crystal	system	theory	shortest distance from the molecule's O to the surface's Mo [Å]	precursor Mo height above the top non-hydrogen atom of the undisturbed layer [Å]	total Bader charge of the adsorbed molecule [e]
clean (110) facet of Mo	bis(acetylacetonato)dioxomolybdenum adsorbed on a full inhibitor layer of bis(dimethylamino)dimethylsilane (bound by SiMe2(NMe2)2 → SiC6H17N2* + ½ H2; 2.0 per nm²), less one molecule per cell,, in-plane cell area 1.54 nm²	r2SCAN+rVV10	2.07	-2.2	-2.25